SnCu₃, film with its surfaces parallel to the (111) planes, roughly 9 Å in thickness, outermost Sn sites occupied by In by r2SCAN (remark: doubtful) -> vacuum work function 4.54 eV
mu-Ni₇Nb₆ by HSE06 (remark: doubtful: it includes the strain energy of another functional's geometry) -> heat of formation -0.10 eV atom⁻¹
wurtzite MgTe (#186), magnesium-site titanium (TiMg), substitution level 1/24 by SevenNet-0 (machine-learned potential) -> substitution energy 1.35 eV
wolframite-type VInO₄ (#13), oxygen-site phosphorus (P_{O}) (2-fold site), doped with 6.25% phosphorus by PBEsol+U -> cell spin magnetic moment 1 μ_B, largest local magnetic moment (spin contribution) 0.989 μ_B
CoSeS (#156), atomically thin sheet, 3-layer stack by r2SCAN+rVV10 -> cleaving energy 0.67 J/m^2
BaRuPtO6 (P312), (11-20) surface, 5.3 Å film by optB88-vdW -> calculated Eg^dir 0.213 eV
Zn₂HgSSe₂ (#156), neutral sulfur-on-selenium antisite (SSe) (next to 1 Hg and 3 Zn), 24-site supercell, all Δμ = 0 relative to the elemental phases by PET-MAD-S 1.6 (machine-learned potential) -> defect formation enthalpy ΔHf -0.10 eV
SnIr₂U₂ (#127), neutral tin monovacancy (VSn), supercell size: 30 atoms by GAM -> density of states within about 0.4 eV of the Fermi energy 2.099 states/eV per atom, DOS spin polarization near EF 67.86 %, cell spin magnetic moment 24.64 μ_B, largest local magnetic moment (spin contribution) 2.136 μ_B
AlIn₂Zr₃ (110) surface (#123), 8.7 Å thin film by r2SCAN -> density of states within about 0.2 eV of the Fermi energy 0.939 states/eV per atom
Zn₂HgCdTe₄ (#25), zinc-site aluminum (AlZn), substitution level 1/8 by LDA (remark: doubtful: it includes the strain energy of another functional's geometry) -> substitution energy 0.56 eV
In₃N₂P (#1), neutral native phosphorus interstitial (Pᵢ), 24-site supercell, all Δμ = 0 relative to the elemental phases by MACE-MPA-0+D3(BJ) (machine-learned potential) -> defect formation enthalpy ΔHf 1.57 eV
CrFe5Ni6 (C2/m), (100) surface, 6.1 Å film by PBEsol (remark: doubtful) -> mean NN distance 2.440 Å, vertical distance between the film's topmost and bottommost nuclei 3.995 Å, smallest interatomic separation 2.430 Å
Zn₃CdSe₂Te₂ (010) surface (#8), 10.5 Å thin film by HSE06 -> ionization potential (IP) 5.97 eV
Al₃Ga₂Sr₂Ba (#194) by optB88-vdW -> density of states within about 0.4 eV of the Fermi energy 0.443 states/eV per atom
SrMgGa4 (P-6m2), (11-20) surface, 11.0 Å film by vdW-DF3-opt2 -> density of states within about 0.2 eV of the Fermi energy 0.425 states/eV per atom
Ti₂CaO₄ (#63), calcium-site lutetium (LuCa), substitution level 1/6 by HSE06 -> substitution energy 0.04 eV
Ag₂B₂SSe₃ (100) surface (#5), 4.5 Å thin film by HSE06 -> surface energy γ 0.56 J/m^2
Pb₂K₂O₃ (#199), oxygen-site fluorine (FO), substitution level 1/12 by r2SCAN+rVV10 -> substitution energy -0.68 eV
CrNa₃SiCO₇ (#11) by BEEF-vdW -> net magnetization 0.23 μB/atom
Pd₂LaMg (10-10) surface (#166), 7.8 Å thin film by r2SCAN -> vacuum work function 3.07 eV
Zr3PdNiCuAl3 (P-6), neutral Ni-on-Zr antisite, 27-atom cell, from the pure elements by HSE06 (remark: doubtful: it includes the strain energy of another functional's geometry) -> defect formation enthalpy ΔHf 2.18 eV
Cd₂K₂F₂Br₃Cl (#6) by r2SCAN -> cell volume per atom 28.4 Å3/atom
TiMnGaC (P-6m2), neutral C vacancy, 32-atom cell by PBEsol -> density of states within about 0.4 eV of the Fermi energy 0.678 states/eV per atom, DOS spin polarization near EF -13.19 %, cell spin magnetic moment 9.246 μ_B, largest local magnetic moment (spin contribution) 1.213 μ_B
TiAu2Cu (P4/mmm), (110) surface, 8.4 Å film by PBEsol -> density of states within about 0.2 eV of the Fermi energy 0.730 states/eV per atom, DOS spin polarization near EF 13.78 %, largest local magnetic moment (spin contribution) 0.719 μ_B